First-principles data

With r²SCAN+rVV10, we obtain for the Tl_i⁰ defect in TlCr5Se8 (thallium chromium selenide) in C2/m, monoclinic (28-atom supercell, elemental reference states) (remark: doubtful: it includes the strain energy of another functional's geometry) a formation energy of 0.78 eV.
Calculations on Sn2GeSi3N8 in C2/m with DFT (r2SCAN) yield a lattice constant a of 10.09 Å, a lattice constant b of 5.874 Å and a lattice constant c of 5.846 Å.
With DFT (LDA), we obtain for an atomically thin sheet of Pt4S3Se5 in Pm, monoclinic (2L) (remark: doubtful) an electron affinity of 4.80 eV.
Calculations on the V_Rh⁰ defect (site 2 of 2) in TaRu2RhAl2 intermetallic in P4mm, tetragonal (48-atom host supercell) with r²SCAN+SOC yield a density of states within about 0.4 eV of the Fermi level of 0.560 states/eV per atom.